First-principles data

[r²SCAN] tetragonal GaTiSbO6 (P42nm, #102): B0 = 221 GPa
[r2SCAN+rVV10] monoclinic CsPuGeSe3 (P21/m, #11): Ge 4s-band center vs. VBM (occupied states) = -7.63 eV, occupation n_4p per Ge atom = 2.1, occupation n_4p per Se atom = 4.6, Se 4p-band center vs. VBM (occupied states) = -2.67 eV
[r²SCAN] MgNi6P4 (P-6m2): R at λ = 450 nm = 40 %, R at λ = 550 nm = 45 %, R at λ = 633 nm = 47 %, R at λ = 650 nm = 49 %
[r²SCAN] orthorhombic yttrium gold zinc silicide Y3Au2Zn2Si4 (Immm, #71): occupation n_3p per Si atom = 3.4, silicon 3p band centre (filled states only, Fermi level at zero) = -3.61 eV